1. tetragonal W2Mo2Si7Ge (I4mm, no. 107): PBEsol+DMFT largest long-lived d-shell local moment in the paramagnetic state 0.000 μB, largest instantaneous d-electron local moment 1.669 μB, mass enhancement factor 1.030